Calculated properties

Q: What does r2SCAN+rVV10 give for CsPO3 [Pca21]?
A: The V/N is 19 Å³/atom.

Task: estimate the r2SCAN+rVV10 result for tetragonal H1 Rb1 Te2 Ti2 [P4/mmm].
Answer: shear modulus G 31.3 GPa and modulus of elasticity in tension 75 GPa

Task: estimate the PBE result for hexagonal As1 Li1 Ni1 [P6<sub>3</sub>/mmc].
Answer: net spin moment 0.0 μB/atom

Task: estimate the PBE result for YO [R-3m].
Answer: V/N 20 Å³/atom

Q: What does PBE give for monoclinic Al1 Cl3 Ga2 S3 [Pc]?
A: The calculated smallest direct band-gap energy E<sub>g</sub>,dir is 3.41 eV.

Q: What does PBE give for rhombohedral B2 Pt1 Re1 [R-3m]?
A: The V/N is 11 Å³/atom.

Q: What does r²SCAN give for Sr6NiCdSn [Immm]?
A: The net spin moment is 0.0 μB/atom.

Task: estimate the PBE result for NaErSe2 [Fd-3m].
Answer: mass density 5.70 g/cm3

Q: What does DD-r2SCANH with spin-orbit coupling give for tetragonal SrSnO3 [I4/mcm]?
A: The calculated band gap E<sub>g</sub> is 4.8 eV.
Experiment gives SrSnO3 (Pnma) a band gap of 3.93 eV.

Q: What does HSE06 give for triclinic As2 Rb6 Te7 [P-1]?
A: The calculated smallest direct band-gap energy E<sub>g</sub>,dir is 1.21 eV.

Q: What does r²SCAN give for orthorhombic As1 Pd1 V1 [Pnma]?
A: The V/N is 15 Å³/atom.

Task: estimate the PBEsol result for Lu3AlO6 [R-3].
Answer: V/N 12 Å³/atom